When ordered In0.25Ga0.75As in Pmn21 is calculated with r²SCAN, the elastic shear modulus is 41 GPa and the tensile modulus is 103 GPa.